First-principles data

Formula, System, Theory, Remark, "Mean ICOHP per Br–Hf bond, added Br with 1 Hf neighbours [eV]", Average covalent bond order ICOBI between Br and Hf for newly added Br bonded to 1 Hf
"hydroxylated monoclinic HfO2(-111), with 2.3 terminal OH and 2.3 bridging OH per nm², after replacing 1.5 OH per nm² by Br", 1.31 nm² cell, r2SCAN+rVV10, from a provisional projection, -3.07, 0.53